DFT results

1. Nb10Ge7 (space group P-31m): DFT (PBEsol) enthalpy of formation -0.5 eV per atom
2. AlC4Cs2GaO12 (space group P-1): DFT (r2SCAN) median optical excitation energy 13.18 eV
3. MoNbSSe5W (space group Cm), biaxial ε_∥ = +3.6%, (001) plane: GFN1-xTB (tight binding) (remark: doubtful: the average over energy may be far from the value at the Fermi level itself, and can even change the other way) density of electronic states g(E) within roughly 0.2 eV on either side of the Fermi level 0.670 states/eV per atom
4. SnC (space group P3m1): PBEsol+D3(BJ) calculated bandgap 0.8 eV